r²SCAN+rVV10 gives the reaction RuO4 → RuO3* + O* at a full inhibitor layer of hexanethiol (bound by HexSH → C6H13S* + ½ H2; 5.7 per nm²) on bare ruthenium(0001) (1.57 nm² surface unit cell) (remark: other bonds change too; the inhibitors move aside, over an unknown barrier) a smaller reactive Ru-O separation at the transition state of 1.98 angstrom and a longer active Ru-O distance in the transition state of 2.51 angstrom.

r²SCAN+rVV10 predicts that the reaction [C2H3O2]* + Ru(tmm)(CO)3 → [C2H3O2]Ru(tmm)(CO)2* + CO (Ru(tmm)(CO)3 = tricarbonyl(trimethylenemethane)ruthenium) at a full inhibitor layer of acetic acid (bound by AcOH + OH* → C2H3O2* + H2O; 4.1 per nm²), less one molecule per cell, on native oxide of molybdenum, modeled as amorphous MoO$_{3}$ with 4.1 OH per nm² (1.46 nm² surface unit cell) (remark: an unconfirmed saddle; one patch of a glass that a learned potential made; the reference layer relaxed to a lower form) has a r‡(Ru–O) for the reacting atoms of 2.67 angstrom and a r‡(Ru–C) for the reacting atoms of 2.80 angstrom.

r²SCAN+rVV10 gives the reaction Ru(tmm)(CO)3 → Ru(tmm)(CO)2* + CO (Ru(tmm)(CO)3 = tricarbonyl(trimethylenemethane)ruthenium) at a full inhibitor layer of butanoic acid (bound by nPrCOOH + OH* → C4H7O2* + H2O; 0.7 per nm²) on amorphous SiO$_{2}$ with a methylated surface, used as a model of SiOCH, having 2.8 Si-CH$_{3}$ and 1.4 OH per square nanometer (1.45 nm² surface unit cell) (remark: an unconfirmed saddle; one patch of a glass that a learned potential made; the slab may have a lower form) a r‡(Ru–O) for the reacting atoms of 2.71 angstrom and a r‡(Ru–C) for the reacting atoms of 2.79 angstrom.

r²SCAN+rVV10 predicts that the reaction RuO4 → RuO3* + O* at a full inhibitor layer of butanethiol (bound by BuSH → C4H9S* + ½ H2; 5.6 per nm²), less one molecule per cell, on bare TiN(100) (1.78 nm² cell) (remark: its electronic state is in doubt; the inhibitors move aside, over an unknown barrier; the reference layer relaxed to a lower form) has a r‡(Ru–O) for the reacting atoms of 3.03 angstrom and a r‡(O–Ti) for the reacting atoms of 2.50 angstrom.

r²SCAN+rVV10 gives the reaction [C5HF6O2]* + Ru(tmm)(CO)3 → [C5HF6O2]Ru(tmm)(CO)2* + CO (Ru(tmm)(CO)3 = tricarbonyl(trimethylenemethane)ruthenium) at a full inhibitor layer of hexafluoroacetylacetone (enol) (bound by Hhfac + NH2* → C5HO2F6* + NH3; 1.7 per nm²) on amorphous Si$_{3}$N$_{4}$ with surface densities of 4.3 NH$_{2}$ and 4.3 NH per nm² (1.16 nm² surface unit cell) (remark: one patch of a glass that a learned potential made; the slab has a lower form) a r‡(Ru–O) for the reacting atoms of 2.77 angstrom and a r‡(Ru–C) for the reacting atoms of 3.02 angstrom.

r²SCAN+rVV10 predicts that the reaction [C5H7O2]* + Ru(tmm)(CO)3 → [C5H7O2]Ru(tmm)(CO)2* + CO (Ru(tmm)(CO)3 = tricarbonyl(trimethylenemethane)ruthenium) at a full inhibitor layer of acetylacetone (enol) (bound by Hacac + OH* → C5H7O2* + H2O; 2.8 per nm²), less one molecule per cell, on wurtzite CoO(0001) with 5.7 bridging OH per nm² (a model of native cobalt oxide) (1.40 nm² surface unit cell) has a r‡(Ru–O) for the reacting atoms of 2.95 angstrom and a r‡(Ru–C) for the reacting atoms of 3.35 angstrom.

r²SCAN+rVV10 gives the reaction [C5H13O2Si]* + Ru(tmm)(CO)3 → [C5H13O2Si]Ru(tmm)(CO)2* + CO (Ru(tmm)(CO)3 = tricarbonyl(trimethylenemethane)ruthenium) at a full inhibitor layer of trimethoxy(propyl)silane (bound by Si(nPr)(OMe)3 + H* → SiC5H13O2* + CH4O; 1.6 per nm²) on amorphous Ta$_{2}$O$_{5}$ with 4.7×10¹⁴ OH/cm² (1.27 nm² surface unit cell) (remark: an unconfirmed saddle; one patch of a glass that a learned potential made; the slab has a lower form) a r‡(Ru–O) for the reacting atoms of 2.78 angstrom and a r‡(Ru–C) for the reacting atoms of 2.84 angstrom.

r²SCAN+rVV10 predicts that the reaction Ru(tmm)(CO)3 → Ru(tmm)(CO)2* + CO (Ru(tmm)(CO)3 = tricarbonyl(trimethylenemethane)ruthenium) at a full inhibitor layer of bis(dimethylamino)dimethylsilane (bound by SiMe2(NMe2)2 + H* → SiC4H12N* + C2H7N; 2.3 per nm²), less one molecule per cell, on hydroxylated monoclinic ZrO$_{2}$($\bar{1}$11) with 4.5 bridging OH nm⁻² (1.33 nm² surface unit cell) (remark: an unconfirmed saddle) has a r‡(Ru–O) for the reacting atoms of 2.64 angstrom and a r‡(Ru–C) for the reacting atoms of 2.56 angstrom.